compound, symmetry, method, result, experimental value
wurtzite LiBr, P63mc, r2SCAN+rVV10, shear modulus 7 GPa; Young's modulus 19 GPa, "LiBr (NaCl structure, Fm-3m): Young's modulus 37.67 GPa (polycrystal, 298 K, Voigt-Reuss-Hill average of single-crystal constants, from single-crystal elastic constants); LiBr (rock salt, Fm-3m): shear modulus 15.06 GPa (295 K, Hill average of single-crystal elastic constants, ultrasonic pulse)"
MgHfN2, I4_1/amd, DD-RSH-CAM with spin-orbit coupling, computed excess of the least direct gap over the band gap by DD-RSH-CAM 0.00 eV, -
YHf3N5, Cmcm, PBEsol, energy of formation -1.8 eV/atom, -
CuAs2O6, C2/m, r2SCAN, bulk modulus 156 GPa, -